r2SCAN with HSE06's shift run on amorphous Al51Si20Y15La14 oxide (remark: a learned potential made the glass) finished: index of refraction (n) for 633 nm light = 1.745
HSE06 run on a-Ge₃₃S₁₀.₇Se₅₆.₃ (remark: a learned potential made the glass) finished: calculated electronic gap not counting tail states = 2.30 eV
r²SCAN run on a-Ga₂₃Ge₄₂Se₃₅ (remark: a learned potential made the glass) finished: total dielectric constant (electronic + ionic) = 18.3
r²SCAN run on a-Ge₁₀Sb₄₈Se₁₅Te₂₇ (remark: a learned potential made the glass) finished: total dielectric constant (electronic + ionic) = 41.3
r2SCAN with HSE06's shift run on a-Ti₀.₅₅Ta₀.₄₅O₂.₂₂₅ (remark: a learned potential made the glass) finished: calculated Tauc bandgap Eg = 4.25 eV, index of refraction (n) for 633 nm light = 2.238
r2SCAN+rVV10 run on amorphous Si42Al34Mg24 oxide (remark: a learned potential made the glass) finished: density (d) = 2.753 g cm⁻³, Young's modulus (Y) = 99.7 GPa, average cation coordination = 4.34, mean bond length ⟨d⟩ = 1.801 Å, energy of formation = -3.04 eV/atom
r2SCAN with HSE06's shift run on a-Te₀.₆Si₀.₄ (remark: a learned potential made the glass; this method failed a lab check: Tauc gap, between like materials) finished: calculated Tauc bandgap Eg = 1.20 eV
r²SCAN run on amorphous In52Zn48 oxide (remark: a learned potential made the glass) finished: total dielectric constant (electronic + ionic) = 14.8